When Sr7Cu8TiO16 [I4/mmm] is calculated with r2SCAN+U, the B_0 is 127 GPa.

When a (110)-oriented Y2BiO surface [P4/nmm] is calculated with r2SCAN+rVV10, the work function is 2.8 eV.

We ran r2SCAN on Sc3Cu4Ge4 [Immm] and found that its calculated E_gap is 0.0 eV.

When Fe8TaO4(PO4)7 [P1] is calculated with r2SCAN+U, the calculated direct gap E_g^dir is 3.07 eV and the calculated band gap with SOC is 3.05 eV.

When MnPd8Te2 [C2/m] is calculated with r2SCAN, the modulus of rigidity is 31 GPa and the modulus of elasticity in tension is 86 GPa.

We ran G0W0 from r2SCAN on SiS2 [P21/c] and found that its calculated direct bandgap E_g,dir (G0W0 with SOC) is 5.09 eV and its lowest direct bandgap relative to the fundamental bandgap (one-shot GW with spin-orbit interaction) is 0.22 eV.

When a (100)-oriented Sn2O3 surface [P21/c] is calculated with band alignment in G0W0 (on r2SCAN's bands), the G0W0 ionization potential is 6.40 eV and the depth of the G0W0 quasiparticle conduction band edge below the vacuum level is 3.34 eV.

We ran HSE06 on In2MoO6 [P42/mnm] and found that its calculated direct gap E_g^dir is 2.40 eV, its calculated band gap with SOC is 2.40 eV and its crystallographic density D_x is 6.37 g/cm3.

When CuAu-ordered InGaSb2 is calculated with HSE06, the calculated E_gap is 0.4 eV. As measured, Ga0.5In0.5Sb (alloy, F-43m) has a band gap of 0.34 eV.

We ran r2SCAN on BaLa2MgO5 [I4/mcm] and found that its heat of formation is -3.3 eV/atom.

We ran r2SCAN on a neutral missing N atom (v(N)) in ScZr4N5 [I4/m] and found that its change in net magnetic moment per vacancy is 0.00 μB.

We ran r2SCAN on SbSi31O64 [C2] (remark: the magnetic order is undecided) and found that its magnetic moment per atom is 0.0 μB/atom.

When Cd5Te4S [R3m] is calculated with r2SCAN, the r2SCAN high-frequency relative permittivity is 7.29.

We ran r2SCAN on the (100) surface of zircon-type ScPO4 [I41/amd] and found that its specific surface energy is 0.8 J/m2.

When the (010) surface of FeCo2Sn3 [Pmma] is calculated with r2SCAN (remark: on the FeCo2Sn side of (010), next to Co and Fe), the r²SCAN co-adsorption energy of adjacent H2O fragments is -1.27 eV.

When Ca2BN [C2/m] is calculated with r2SCAN, the magnetic moment per atom is 0.0 μB/atom.